Calculated properties

TiSTe (R-3m), 2D form, 2-layer slab by r2SCAN+D3(BJ) => average nearest-neighbour interatomic distance 2.529 angstrom, out-of-plane distance between the outermost atoms 9.766 angstrom, average interlayer distance d 6.907 angstrom
Pt3Al (P4/mbm), Ru substituting for Pt (site 1 of 3), 1 in 24 by r2SCAN => cell parameter a 5.460 angstrom, unit-cell edge length c 7.889 angstrom, ⟨d⟩ from the doped site to its 12 NNs 2.745 angstrom, relative variation of the volume per atom -0.322 %
TaPtAl (F-43m) by MS2 => calculated bandgap energy 0.58 eV
In₂Al₅Sb₇ (Imm2), neutral vacancy on the aluminum sublattice (V_Al) (site 2 of 3), supercell size: 28 atoms by PBEsol => calculated largest energy gap near the Fermi level 0.320 eV, calculated E_gap (HOMO-LUMO) 0.000 eV
Ag₄Zn₃ (I4/mmm), neutral vacancy on the zinc sublattice (V_Zn) (next to 8 Ag and 4 Zn), 35-atom host supercell, Zn-rich regime by PBEsol (remark: doubtful) => defect formation energy 0.71 eV
RhPt3Sb8 (R-3) by SOGGA (remark: doubtful) => electronic DOS in a window of about ±0.4 eV centered on the Fermi energy 0.383 states/eV per atom
Sc₃Se (P1), neutral vacancy on the scandium sublattice (V_Sc) (14-fold site), supercell size: 32 atoms by PBEsol (remark: doubtful: it relaxed to a cell whose proportions differ from the given one's by over 8%) => electronic DOS in a window of about ±0.4 eV centered on the Fermi energy 1.198 states/eV per atom
Zr₆RuTeSe (P-6) by r2SCAN => electronic DOS in a window of about ±0.4 eV centered on the Fermi energy 0.737 states/eV per atom, GH 59.18 GPa, polycrystalline Young's modulus (Hill) 153.1 GPa, ΔH_mix relative to Zr₆RuTe₂ (P-62m) and Zr₆RuSe₂ (P-62m) -0.255 meV atom⁻¹, νH 0.293, isotropic aggregate VP 5.164 km s⁻¹
CdGa₄Sb₄Se (Cm), sulfur substitutional on antimony (S_Sb) (site 2 of 4), 1 in every 12 substituted by PET-OMat-S (machine-learned potential) => substitutional energy -0.27 eV
SnReS₃Se (C2/m) by rev-vdW-DF2 => ΔEf -0.28 eV/atom
PtSnS(100) (Pca2₁), film thickness 9.2 Å by HSE06 => electron affinity (EA) 4.36 eV
pyrite-type PdN2 (Pa-3), Y substituting for Pd, 1 in 8 by PBEsol => calculated E_gap (HOMO-LUMO) 0.000 eV
Ga₃Al₃As₄Sb₂ (Pmm2), neutral gallium antisite on the antimony site (Ga_Sb) (site 2 of 2), relative to the pure elements, supercell of 24 atoms by LDA (remark: doubtful: it includes the strain energy of another functional's geometry) => defect formation energy 1.47 eV
geikielite (MgTiO3) (R-3), As substituting for O, 1 in 24 by r2SCAN+D3(BJ)-ATM => calculated E_gap (HOMO-LUMO) 1.161 eV
Cr₂Co₅Ir (I4/mmm) by PBEsol (remark: doubtful) => magnetic moment per atom 0.06 μB per atom
IrCo₂Ni₂Al₅(110) (P4mm), film thickness 6.1 Å by HSE06 (remark: doubtful: it includes the strain energy of another functional's geometry) => surface energy σ 1.99 J/m²